With PBEsol on HSE06 geometries, we obtain for a vanadium dopant on a Si site next to a Ge dopant on a Si site in 4H-silicon carbide (4H polytype, charge 0, spin 1/2, on the hexagonal site of Si and the quasi-cubic site of Si, about Cs symmetry, nucleus: C with 3 Si at 1.86 to 1.89 Å and 1 V at 1.95 Å, 1.95 Å from the atom with the most spin) an isotropic ¹³C hyperfine coupling a of -14.1 MHz, an axial ¹³C hyperfine coupling b (A∥ = a + 2b) of -0.93 MHz and a net spin on the atom (in its Voronoi cell) of -0.005 electrons. With HSE06, we obtain for the O_C–B_C center in C (carbon) [Fd-3m, #227] (charge -2, spin 1/2, about C1 symmetry, nucleus: C with 3 C at 1.47 to 1.49 Å, with the most spin) an isotropic ¹³C hyperfine coupling a of 187 MHz, an axial ¹³C hyperfine coupling b (A∥ = a + 2b) of 68.2 MHz, a net spin on the atom (in its Voronoi cell) of 0.574 electrons, a net s spin on the atom (in its PAW sphere) of 0.038 electrons and a net p spin on the atom (in its PAW sphere) of 0.372 electrons.